Calculated properties

the reaction Si2H6* + F* → SiH3SiH2* + HF* on Ru(0001) precovered with 11.8 F per nm², 1.02 nm² cell
functional: harmonic transition-state theory on rev-vdW-DF2
remark: this method missed its lab check on clean surfaces' barriers; it may split as it lands; only an estimate, as no saddle converged
log10 k_fwd (s⁻¹ per site, unit coverages) at 200 °C: 3.9
log10 k_fwd (s⁻¹ per site, unit coverages) at 300 °C: 5.5
log10 k_fwd (s⁻¹ per site, unit coverages) at 400 °C: 6.7

elementary step MoOCl4* → MoCl4* + O* on CO-covered Mo(110) with 5.3 preadsorbed CO per nm², periodic surface cell of 1.12 square nanometres
functional: harmonic transition-state theory on rev-vdW-DF2
remark: this method missed its lab check on clean surfaces' barriers; a pose with a barely broken bond is lower; an adsorbed state may be short-lived; it may split as it lands; the saddle has no imaginary mode on a rigid slab; the layer rearranges into a higher form than its reference, and a lower one may exist; may be too fast, as any rise to the separated fragments isn't counted; further bonds break past the saddle
log10(k_f/s⁻¹) at 200 °C: 12.2
log10(k_f/s⁻¹) at 300 °C: 12.2
log10(k_f/s⁻¹) at 400 °C: 12.2

the reaction Ir(CH2CHCH2)(CO)3* → Ir(CH2CHCH2)(CO)2* + CO* on Ir(111) precovered with 3.1 CH2CHCH2 per nm², 1.61 nm² cell
functional: harmonic transition-state theory on rev-vdW-DF2
remark: this method missed its lab check on clean surfaces' barriers; a bond is so stretched that an adsorbate may be little more than its pieces; a ligand is bound by another atom than usual; may be too fast, as any rise to the separated fragments isn't counted
log10(k_f/s⁻¹) at 200 °C: 11.9
log10(k_f/s⁻¹) at 300 °C: 12.1
log10(k_f/s⁻¹) at 400 °C: 12.2

the reaction O2* → 2 O* on Rh(211) precovered with 1.7 hfac per nm², 1.78 nm² cell, hfac: hexafluoroacetylacetonate
functional: harmonic transition-state theory on RPBE//rev-vdW-DF2
remark: the layer has a lower arrangement that the search missed; the search may have missed a lower arrangement of the layer
log10(k_f/s⁻¹) at 200 °C: 10.8
log10(k_f/s⁻¹) at 300 °C: 11.2
log10(k_f/s⁻¹) at 400 °C: 11.5
300 °C reverse rate constant per site at unit coverages, log10(k/s⁻¹): -12.2